[r2SCAN meta-GGA] Ti2Co [Fd-3m], Sc substituting for Ti (6-fold site), 1 in 16: unit cell dimension a = 11.23 Å, mean distance between the dopant and its 6 nearest neighbours = 2.605 Å, per-atom volume change ΔV/V0 = 1.622 %